Simulation summary

r2SCAN+rVV10 run on hydroxylated (101) surface of α-cristobalite SiO2, 4.9 OH nm⁻², all single silanols, reaction O-WF5* + AlEt3 → O-WEtF4* + AlEt2F (ligand swap with a co-reactant; following O-H* + WF6 → O-WF5* + HF; the grafted W is bonded to one O of the surface), 1.63 nm² slab cell (remark: the saddle covers only part of the step) finished: W-C distance at the transition state (a bond that the reaction forms) = 2.65 Å, Al-F distance at the transition state (a bond that the reaction forms) = 3.47 Å, C-Al distance at the transition state (a bond that the reaction breaks) = 2.14 Å, W-F distance at the transition state (a bond that the reaction breaks) = 1.93 Å, lower bound on the transition state's imaginary frequency = 188 cm-1